Calculated properties

Ba2Pd2Al (space group Fdd2), (100) surface | DFT-r2SCAN | surface energy: 0.62 J/m2